DFT results

Task: estimate the vdW-DF3-opt1 result for tetragonal InTl4Br5 (100) (I4/m) (10.3 Å thick).
Answer: calculated smallest valence-to-conduction band gap at the same k-point 2.366 eV

Task: estimate the r2SCAN+SOC result for vanadium replacing Nb in tetragonal PtRh2Nb (P4/mmm) (1 of 8 replaced) (remark: doubtful: it includes the strain energy of another functional's geometry).
Answer: substitution energy 0.85 eV

Task: estimate the LDA+SOC result for cubic AlFeRuTi (110) (F-43m) (4.2 Å thick).
Answer: WF 4.70 eV

Q: What does HSE06 give for a neutral Li-on-Ca antisite (LiCa) in tetragonal Ca2LiNSe (P4/mmm) (calculated in a cell of 40 atoms)?
A: The calculated largest spacing between adjacent energy levels near the Fermi level is 1.899 eV and the calculated occupied-unoccupied gap is 0.000 eV.

Q: What does HSE06 give for a (100)-oriented film of SnNiSc (~10 Å thick, outermost Sn replaced by Si)?
A: The density of states within about 0.2 eV of the Fermi energy is 0.372 states/eV per atom.

Task: estimate the r2SCAN+D3(BJ) result for a neutral missing Zr atom (VZr) in monoclinic ZrCuBr6 (C2) (calculated in a cell of 32 atoms).
Answer: average outward breathing displacement of the defect's nearest neighbours -0.277 Å and largest atomic shift in the host crystal 0.926 Å

Q: What does HSE06 give for RhNiCu2 (C2/m)?
A: The density of states within about 0.2 eV of the Fermi energy is 0.586 states/eV per atom and the ⟨v_F⟩ is 4.679 10⁵ m/s.

Task: estimate the r2SCAN result for monoclinic CuRhSe4 (P2/m).
Answer: volume per atom 20.7 Å^3/atom

Task: estimate the LDA result for As replacing S (AsS) (site 2 of 4) in triclinic Ga5In3Se4S4 (P1) (1 of 8 replaced) (remark: doubtful: it includes the strain energy of another functional's geometry).
Answer: substitution energy 1.85 eV

Task: estimate the HSE06 result for tetragonal PdS (101) (P4_2/mmc) (15.1 Å thick).
Answer: electron affinity χ 5.19 eV

Task: estimate the rMS-RPBEl result for the (101) surface of Zr3NbCu2 (P4/mmm) (9.3 Å film).
Answer: calculated band gap E_g 0.00 eV

Task: estimate the PBEsol result for hexagonal Ga3NiRh2Hf3 (P-62m).
Answer: calculated band gap E_g 0.00 eV